Task: estimate the r2SCAN+rVV10 result for an unsupported 8-cation-layer Hf0.5Zr0.5O2 (110) slab cleaved from the tetragonal P42/nmc phase (indexed with a = 3.6 Å, b = 3.6 Å, c = 5.2 Å, alternating Hf/Zr layers, no adsorbates) (remark: not checked against measurements; it may have no barrier to the lower form; only metastable).
Answer: energy above the lowest structure found for this film 115 meV per cation